Compound; Symmetry; Case; Theory; Thermoelectric power from AMSET for 10¹⁹ electrons/cm³ at 600 K [μV/K]; Peak n-type thermoelectric power factor S²σ at 600 K from AMSET [μW/(cm K²)]; AMSET power factor at 600 K and optimal electron doping along the most favourable axis [μW/(cm K²)]; n-type power factor anisotropy at 600 K (AMSET, best-axis peak over worst-axis value at the same doping); Peak n-type ZT at 600 K with an assumed lattice thermal conductivity
sulvanite-type Cu3VTe4; P-43m; temperature: 600, bands: hse06, carriers: electrons, doping: 19; AMSET without the carriers' screening of phonons (r2SCAN's bands fitted to HSE06's, with spin-orbit coupling); -532; 50.2; 50.2; 1.0; 1.49
CdSbP; P4_12_12; temperature: 600, bands: hse06, carriers: electrons, doping: 19; AMSET without the carriers' screening of phonons (r2SCAN's bands fitted to HSE06's, with spin-orbit coupling); -438; 40.6; 57.1; 6.9; 1.05